Simulation summary

r2SCAN ΔSCF on r2SCAN+rVV10 geometries run on hydroxylated (-111) face of monoclinic-phase HfO2 bearing 2.3 terminal and 2.3 bridging OH groups per square nanometer, C atom (in C12H30N4W; bonded to 3 H and N; C-N 1.48 Å) of reacted W(NtBu)2(NMe2)2 (turned into C12H31N4OW (with OH from the slab, on Hf and O)), coverage 0.57 per nm² (remark: not checked against measurements; other products may be lower) finished: core-level C 1s binding-energy shift (relative to C bonded to 3 H and N in gaseous W(NtBu)2(NMe2)2) = -1.26 eV, initial-state part of the C 1s shift (relative to C bonded to 3 H and N in gaseous W(NtBu)2(NMe2)2) = -0.07 eV, final-state (screening) part of the C 1s shift (relative to C bonded to 3 H and N in gaseous W(NtBu)2(NMe2)2) = -1.19 eV
HSE06 ΔSCF on r2SCAN+rVV10 geometries run on (101) surface of α-cristobalite SiO2 with a single-silanol density of 4.9 nm⁻², C atom (in C2H7O3Si; bonded to 3 H and Si; one of 2 alike) of the adsorbed product of the step O-SiHMe2* + O3 → O-SiMe2(OOOH)* (earlier: SiH2Me2 binds at O-H and loses H as H2), coverage 0.61 per nm² (remark: not checked against measurements; the product may have lower forms) finished: core-level C 1s binding-energy shift (relative to C bonded to 3 H and Si in gaseous SiH2Me2) = -0.40 eV